Q: What does r²SCAN+U give for Cr2V7O10 (space group P-1)?
A: The total magnetic moment per atom is 0.00 μB per atom.

Task: estimate the DFT-r2SCAN result for rhombohedral indium(III) selenide (In₂Se₃) (space group R3m).
Answer: total magnetic moment per atom 0.00 μB per atom

Q: What does DFT-r2SCAN give for orthorhombic Ca2 Cu1 Rh2 Si3 (space group Amm2)?
A: The total magnetic moment per atom is 0.00 μB per atom.

Task: estimate the PBE0 result for CaBeH4 (space group Cmcm).
Answer: total magnetic moment per atom 0.00 μB per atom

Task: estimate the DFT-PBE result for orthorhombic K1 Sb1 Sr1 (space group Pnma).
Answer: total magnetic moment per atom 0.00 μB per atom

Task: estimate the DFT-PBE result for Ta5W3Mo4N4 (space group P4mm).
Answer: total magnetic moment per atom 0.00 μB per atom

Task: estimate the r²SCAN+rVV10 result for triclinic Ag1 Bi1 Cs2 F11 (space group P1) (remark: the magnetic order is undecided).
Answer: total magnetic moment per atom 0.07 μB per atom

Q: What does r²SCAN+rVV10 give for tetragonal Np2 S1 Se4 (space group P4₂/nmc)?
A: The total magnetic moment per atom is 1.00 μB per atom.

Q: What does DFT-PBE give for Rb2ZnOS (space group Cmc21)?
A: The total magnetic moment per atom is 0.00 μB per atom.

Task: estimate the r²SCAN+U result for CsCoO2 (space group Pnma).
Answer: total magnetic moment per atom 0.00 μB per atom

Q: What does DFT-r2SCAN give for trigonal Ca1 Mn1 Ni2 P2 (space group P3̄m1)?
A: The total magnetic moment per atom is 0.65 μB per atom.

Q: What does r²SCAN+rVV10 give for rhombohedral K1 P1 Pb1 (space group R3m)?
A: The total magnetic moment per atom is 0.00 μB per atom.